Simulation summary

DFT-LDA gives the (11-20) facet of CdHg3ZnTe5 (R3m, No. 160) (9.1 Å thick film) an electron affinity of 4.2 eV.
DFT-LDA predicts that a P_B center in Mg2B (C2/m, No. 12) (1 of 18 replaced) (remark: doubtful: it includes the strain energy of another functional's geometry) has a substitution energy of -0.1 eV.
PET-OMat-S+D3(BJ) (machine-learned potential) gives a neutral Br-on-La antisite in La2GeBr2 (P-3m1) (35-atom cell, from the pure elements) a formation energy of 2.6 eV.
GGA-PBEsol predicts that Zr2Ru3NiSi3 (Amm2, No. 38) has a volume of 15 Å³/atom.